| Crystal | System | Method | Remark | XPS chemical shift ΔEb of the O 1s level relative to its mean in the defect-free film [eV] |
|---|---|---|---|---|
| amorphous In-Ga-Zn oxide (In:Ga:Zn = 1:3:6) | O atom (neighbours Ga at 1.86 Å (which has 4 O), Ga at 1.98 Å (4 O), Zn at 2.06 Å (4 O), Zn at 2.08 Å (4 O); 3.01 Å from the defect) at an O vacancy (charge 0; the missing O was bonded to 2 Ga and 1 Zn; nearest metals Ga at 1.3 Å, Ga at 1.7 Å, Zn at 2.3 Å, Ga at 3.1 Å and Zn at 3.1 Å) | LAK ΔSCF on r2SCAN geometries | not checked against measurements; a learned potential made the glass | 1.29 |